Calculated properties

Compound  Symmetry  Case  Method  Remark  Result
ferroelectric LiNbO3  R3c  Ga substituting for Li, 1 in 8  optB88-vdW  doubtful: the moment doesn't fit the electron count, so bands are partly filled on this k-mesh  total spin magnetic moment of the cell 0.524 Bohr magnetons; max. atomic spin moment m$_{s}$ 0.093 Bohr magnetons
Zr$_{3}$SSe$_{5}$  P3m1, trigonal  neutral S vacancy, cell size N$_{atoms}$ = 36  r2SCAN+D3(BJ)  doubtful: the moment doesn't fit the electron count, so bands are partly filled on this k-mesh  total spin magnetic moment of the cell 1.226 Bohr magnetons; max. atomic spin moment m$_{s}$ 0.136 Bohr magnetons
In$_{2}$MgO$_{4}$  Imma, orthorhombic  Cd incorporated on the In sublattice (6-fold site), sublattice concentration 1/8  DFT-LDA  -  total spin magnetic moment of the cell 0.999 Bohr magnetons; max. atomic spin moment m$_{s}$ 0.145 Bohr magnetons
BSeS  P-1  Sb substituting for Se, 1 in 12  TASK  -  total spin magnetic moment of the cell 0.999 Bohr magnetons; max. atomic spin moment m$_{s}$ 0.330 Bohr magnetons
TaLi$_{7}$O$_{6}$  R3, rhombohedral  Ir incorporated on the Ta sublattice, sublattice concentration 1/4  DFT-LDA  -  total spin magnetic moment of the cell 2 Bohr magnetons; max. atomic spin moment m$_{s}$ 1.029 Bohr magnetons
8H-ZnS  -  Ru incorporated on the Zn sublattice (site 2 of 4), sublattice concentration 1/24  r2SCAN+D3(BJ)-ATM  -  total spin magnetic moment of the cell 2 Bohr magnetons; max. atomic spin moment m$_{s}$ 1.296 Bohr magnetons
Cu$_{4}$PtIr$_{3}$  C2/m, monoclinic  Mn incorporated on the Cu sublattice (next to 6 Cu and 6 Ir), sublattice concentration 1/16  vdW-DF2  doubtful  total spin magnetic moment of the cell 3.051 Bohr magnetons
MnTi$_{4}$Se$_{8}$  R-3m, rhombohedral  Pb incorporated on the Ti sublattice (site 2 of 2), sublattice concentration 1/16  HISS  doubtful  total spin magnetic moment of the cell 26.2 Bohr magnetons
MgAu2F8  P21/c  Ga substituting for Mg, 1 in 4  HISS  -  total spin magnetic moment of the cell 1 Bohr magnetons
PbZnSeTe  -  Tl substituting for Pb in a sheet, 1 in 9  GGA-PBEsol  doubtful  total spin magnetic moment of the cell 0.500 Bohr magnetons; max. atomic spin moment m$_{s}$ 0.061 Bohr magnetons
WCoMg$_{2}$O$_{6}$  R3, rhombohedral  Ag incorporated on the Mg sublattice (site 1 of 2), sublattice concentration 1/8  r2SCAN meta-GGA  -  total spin magnetic moment of the cell 13 Bohr magnetons
Ni$_{5}$Co$_{3}$Ru$_{2}$  P3m1, trigonal  Pt incorporated on the Ni sublattice (site 4 of 5), 6.67% Pt substitution  r2SCAN meta-GGA  doubtful: the cells may be in different spin or electronic states, so their differences needn't come from the stated change  total spin magnetic moment of the cell 26.21 Bohr magnetons